First-principles data

NO-covered Pt(111), supercell area of 1.29 nm²
functional: rev-vdW-DF2
work function at an adsorbate density of 12.4 nm⁻²: 5.73 eV
mean Bader partial charge summed over each adsorbate, at 12.4 adsorbates per square nanometer: -0.23 e

Ti(CH$_3$)Cl$_2$ + AlH$_3$Cl → TiH(CH$_3$)Cl$_2$ + AlH$_2$Cl reaction with all species adsorbed on Al-terminated Al$_3$Ti(110)
functional: harmonic transition-state theory on r2SCAN+rVV10//rev-vdW-DF2
remark: the same calculation in rev-vdW-DF2 missed its lab check on barriers
common logarithm of the rate constant of the back reaction in s⁻¹ per site, at 300 °C and unit coverages: 6.2

amorphous phosphosilicate with a 1:8 phosphorus-to-silicon atom ratio (represented by Si$_{32}$P$_4$O$_{74}$), one triplet O2 molecule, lowest-energy site in one cell, centered 3.21 Å from the nearest atom of the pristine glass, shortest O–O contact 3.22 Å
functional: PBE0-D3(BJ) on r2SCAN+rVV10 geometries
remark: not checked against measurements; the glass is a bond-switching model; the search can miss sites where the gas takes an electron or reacts
E(host + dissolved gas) − E(host) − E(free gas): -0.27 eV

the gas-phase protolysis TaCl5 + HI → TaCl4I + HCl
functional: PBE0-D3(BJ)//ωB97X-D3(BJ)
remark: the same calculation in ωB97M-V missed its lab check on activation energies
activation enthalpy ΔH‡ at 298 K for the singlet pathway from isolated reactants: 13.4 kJ mol⁻¹

aqueous reaction HF + [Si(OH)3(OGa(OH)3)]⁻ → Si(OH)4 + [GaF(OH)3]⁻, 1 M undissociated species in pure water, implicit solvent only
functional: ωB97M-V/C-PCM//B3LYP-D4
remark: checked against only a few measurements; continuum solvation is poor at so high a charge
change in Gibbs energy on reaction at 25 °C: -31.0 kJ mol⁻¹

low-density non-crystalline InGaZnO$_4$ (mass density 5.53 g/cm³), O atom (bonded to 1 In and 2 Ga; 3.04 Å from the defect) at an O vacancy holding two H (charge 0; as two H on metals; the missing O was bonded to 2 In and 2 Zn; nearest metals In at 2.0 Å, Zn at 2.2 Å, In at 2.3 Å, Zn at 2.5 Å and Zn at 3.5 Å)
functional: HSE06 on r2SCAN geometries
remark: such values missed their lab check; a learned potential made the glass
C_Q (e²qQ/h) of ¹⁷O: 4.06 MHz

gas-phase dissociative ionization e⁻ + InMe(nPr) → In(nPr) + CH3⁺ + 2 e⁻
functional: B2GP-PLYP-D3(BJ)//ωB97X-D3(BJ)
remark: not checked against measurements
thermochemical reaction threshold ΔE(0 K): 10.82 eV

clean W(110) surface, reaction [C5H14NSi]* + Zr(NMe2)4 → NMe2* + [C5H14NSi]Zr(NMe2)3* (Zr(NMe2)4 = tetrakis(dimethylamido)zirconium) at a full inhibitor layer of (dimethylamino)trimethylsilane (bound by SiMe3(NMe2) → SiC5H14N* + ½ H2; 2.0 per nm²), surface cell area 1.48 nm²
functional: r2SCAN+rVV10
Bader partial charge on the reacting W atom in the transition-state structure: 0.32 e
Bader partial charge on the reacting Zr atom in the transition-state structure: 2.33 e